DFT results

formula; symmetry; case; functional; remark; result
Ba4N2HBr; R-3m; (11-20) surface, 10.0 Å film; HISS; -; ionization potential 2.82 eV
TiNi2CuAl2; Amm2; -; r²SCAN; -; formation energy per atom -0.43 eV per atom
Ag2CuSnSe4(100); I-42m; 14.2 Å film; r²SCAN; -; surface energy per unit area 0.55 J/m²
B2 VRu(110); Pm-3m; 4.2 Å film; PET-OMat-S (machine-learned potential); -; surface energy per unit area 2.20 J/m²
InGaTe5; Cmc21; -; r2SCAN+D3(BJ); -; m_e* 0.25 m_0
BeHgS2; Pmn21; -; PET-OMat-S (machine-learned potential); -; formation energy per atom -0.52 eV per atom
Sr2MnWO6; P21/c; neutral V_Sr center, 40-atom cell; r²SCAN; not the ground state; "mean outward displacement of first-shell atoms from the defect site 0.181 Å; max. displacement of host atoms 0.508 Å"
Hf3Ta4NbC8; Cm; neutral Nb_Hf center (site 2 of 3), 48-atom cell; PBEsol; -; near-Fermi-level density of states (DOS, window half-width ≈ 0.4 eV) 0.284 states/eV per atom